Simulation summary

Formula; Symmetry; System; Theory; Remark; Formation energy [eV]
In2NP; Cm; neutral In vacancy (site 3 of 6), 36-atom cell, from the pure elements; WC; doubtful: it includes the strain energy of another functional's geometry; 4.34